Simulation summary

Cs2LiY3Se6 [P321] / r²SCAN+rVV10 / density 4.48 g/cm³ / energy above competing phases 39 meV/atom / cohesive energy 4.68 eV/atom
In2Hf2Ta2N3 [P-3m1] / r2SCAN meta-GGA / density 12.55 g/cm³ / energy above competing phases 134 meV/atom / cohesive energy 6.37 eV/atom / states at Fermi level 0.28 per eV per atom
Al1 O3 Pm1 [P63/mmc, #194] / r2SCAN meta-GGA / density 5.77 g/cm³ / energy above competing phases 218 meV/atom
Li2Mg22N7F25 [P4/mmm] / r²SCAN+rVV10 / density 3.17 g/cm³ / energy above competing phases 39 meV/atom / cohesive energy 4.66 eV/atom